Calculated properties

1. La2NiGa6(111) surface in Fm-3m, #225, film thickness 10.2 Å: PBEsol surface energy 1.25 J/m²